According to DFT-PBEsol, a neutral cobalt-on-tantalum antisite in TaIrCoAl in No. 99 (supercell of 32 atoms) has a density of states N(E) averaged over approximately E_F ± 0.4 eV of 0.628 states/eV per atom.
At the DFT-r2SCAN level, Mg substituting for In (6-fold site) in Sr2In in P31m (1 in 9) shows an a-axis lattice constant of 9.389 Å, a c-axis lattice parameter of 4.827 Å, a mean distance between the dopant and its 6 nearest neighbours of 3.484 Å and a change in cell volume per atom of 1.258 %.
At the DFT-PBEsol level, a (001)-oriented Co3Si surface in No. 63 (film 5.5 angstroms in thickness) shows a surface energy γ of 2.86 J/m2.
According to AM05, a (110)-oriented Co5Pd surface in No. 123 (film 7.2 angstroms in thickness) (remark: doubtful: it includes the strain energy of another functional's geometry) has a surface energy γ of 2.71 J/m2.
According to DFT-HSE06, K3AgH4 in No. 44 has an effective mass of electrons of 0.70 m_0.
According to DFT-HSE06, a (11-20)-oriented Sc2CSe surface in No. 160 (film 5.6 angstroms in thickness) has a surface energy γ of 0.79 J/m2.
At the DFT-r2SCAN level, NiGeP3 in No. 9 shows a density of states N(E) averaged over approximately E_F ± 0.2 eV of 0.310 states/eV per atom.
According to DFT-PBEsol, scandium-site hafnium (12-fold site) in Sc6ZnTe2 in No. 189 (1/18 substitution) has a substitution energy E_sub of 0.30 eV.
At the r2SCAN+SOC level, a (100)-oriented BaCaLa surface in No. 129 (film 5.9 angstroms in thickness) shows a calculated band-gap energy of 0.00 eV.
At the DFT-PBEsol level, VNbO4 in No. 35 shows a density of states N(E) averaged over approximately E_F ± 0.2 eV of 0.525 states/eV per atom, a DOS spin polarization near E_F of 80.18 % and a highest spin moment of any atom of 1.266 μB.
At the HISS level, Cs4LiNi5S8 in No. 8 (dopants far apart) shows a calculated largest energy gap near the Fermi level of 1.579 eV, a calculated energy of the lowest unoccupied state relative to the highest occupied state of 0.575 eV and a highest spin moment of any atom of 0.285 μB.
According to DFT-PBEsol, neutral hydrogen in an interstitial position in Ca3Ga5 in No. 11 (supercell of 32 atoms) has a density of states N(E) averaged over approximately E_F ± 0.4 eV of 0.337 states/eV per atom.
According to BLYP, a (110)-oriented Au3Sn2Sb2 surface in No. 12 (film 4.0 angstroms in thickness) has a work function Φ of 3.90 eV.
According to DFT-HSE06, the (100) surface of Ba2MgF6 in I4/mmm (6.0 Å film) has an E_vac − E_CBM of 1.35 eV.
At the DFT-r2SCAN level, Zr10Mo10B2C13 in No. 1 (middle pair) (remark: doubtful: the cells may differ in a second way, such as a distortion that only some of them made, so their differences needn't come from the stated change) shows a pair association energy (negative favors association) of 0.304 eV.
At the DFT-r2SCAN level, CrCdO6I in No. 149 (remark: not the ground state) shows a calculated band-gap energy of 0.84 eV.